| compound | symmetry | system | theory | remark | result |
|---|---|---|---|---|---|
| baddeleyite (ZrO2) | - | (Ti_Zr–Ca_Zr) defect complex, charge -1, spin 1/2, about C1 symmetry, nucleus: O with 3 Zr at 2.05 to 2.18 Å, 2.76 Å from the atom with the most spin | PBEsol on HSE06 geometries | this charge is never the stable one | isotropic part of the ¹⁷O hyperfine tensor -1.86 MHz; A_dip(¹⁷O) (A∥ = A_iso + 2A_dip) -4.25 MHz; quadrupolar coupling constant χ of oxygen-17 -0.49 MHz; integrated spin magnetization in the atom's Voronoi volume 0.026 electrons |
| alpha-Al2O3 | R-3c | Pd on Al's site, charge -2, spin 1/2, about C1 symmetry, nucleus: O with 3 Al at 1.77 to 1.88 Å and 1 Pd at 2.43 Å, 2.43 Å from the atom with the most spin | DFT-HSE06 | - | isotropic part of the ¹⁷O hyperfine tensor -3.24 MHz; A_dip(¹⁷O) (A∥ = A_iso + 2A_dip) -1.90 MHz; quadrupolar coupling constant χ of oxygen-17 3.25 MHz; asymmetry parameter η 0.55; integrated spin magnetization in the atom's Voronoi volume 0.007 electrons; p contribution to the site's PAW-sphere spin magnetisation 0.006 electrons |